First-principles data

Crystal, Space group, Method, Result
Sr2CaSe3, P-3m1, r2SCAN+rVV10, effective mass of conduction electrons within the a–b plane 0.40 m₀; c-axis electron effective mass 0.39 m₀
Ni21SnB20, Pm-3m, r²SCAN, shear modulus 98.8 GPa; Young's modulus of elasticity 256 GPa; ν 0.30; mass density 7.18 g/cm3; hydrostatic bulk modulus 210 GPa; elastic anisotropy (universal index) 0.12
Ta5MnFe4, P4/mmm, r²SCAN, "mean ε2 over 800–2500 nm (interband only, no Drude term) 27"
CuCr4Se8, F-43m, r²SCAN, plasma energy ħω_p 2.27 eV; rms electron group velocity at E_F 3.12 ×10⁵ m/s; ρλ 33.5 ×10⁻¹⁶ Ω m²; spin polarisation of the current -28 %
Sc4GaGeN2, P-6m2, r²SCAN, mean atoms-in-molecules (AIM) basin volume for Sc 10.4 Å³; mean atoms-in-molecules (AIM) basin volume for Ga 27.3 Å³; mean atoms-in-molecules (AIM) basin volume for Ge 26.1 Å³; mean atoms-in-molecules (AIM) basin volume for N 14.6 Å³
YVRu2, P4/mmm, r²SCAN, color coordinate L* 83; CIE a* -1; b* 0.00; CIELAB chroma C* 1
Zr4SbN2S, P-6m2, r²SCAN, shear modulus 93.4 GPa; Young's modulus of elasticity 235 GPa; ν 0.26; mass density 7.00 g/cm3; hydrostatic bulk modulus 163 GPa; elastic anisotropy (universal index) 0.20
LaNiSn3, I4mm, r²SCAN, mean atoms-in-molecules (AIM) basin volume for La 24.4 Å³; mean atoms-in-molecules (AIM) basin volume for Ni 16.5 Å³; mean atoms-in-molecules (AIM) basin volume for Sn 26.5 Å³